Simulation summary

- BaZnIn(010) slab (C2/m), 7.5 Å thick: LDA average DOS within approximately ±0.2 eV of the Fermi level 0.737 states/eV per atom
- HfZrPtAu (P4mm): PBEsol c33 232.4 GPa, c44 83.93 GPa, ΔE_mix vs. P4mm HfZrAu2 and P4mm HfZrPt2 4.782 meV/atom, isotropic Poisson ratio (VRH) 0.317, speed of sound (longitudinal, polycrystalline) 4.081 km s⁻¹, polycrystalline shear wave velocity 2.114 km s⁻¹
- Nb2CSb (R-3m): HSEsol average DOS within approximately ±0.4 eV of the Fermi level 0.500 states/eV per atom
- Na2AgTl3S6 (C2/m): PBEsol theoretical density 6.273 g/cc, mean distance to the closest neighbouring atom 2.666 Å, cell length a 6.785 Å, lattice constant b 11.54 Å, cell parameter along the c axis 6.850 Å, interaxial angle β in the conventional cell 108.8 degrees
- Ca4Mg4Si3Ge (I4mm): HSE06 theoretical bandgap energy 0.50 eV
- NiCuIn4, (101) surface slab, approx. thickness: 7 Å, orientation: {111} (parent cubic basis), substitution: Al for outermost In: PBEsol work function φ 4.04 eV
- chalcopyrite CuAlS2, Ge on the Al site, 1 in every 8 substituted: LDA (remark: doubtful: it includes the strain energy of another functional's geometry) ΔE_sub 2.89 eV
- Au3Ag7 (C2/m), (100) surface, 7.9 Å film: HSE06 average DOS within approximately ±0.2 eV of the Fermi level 0.256 states/eV per atom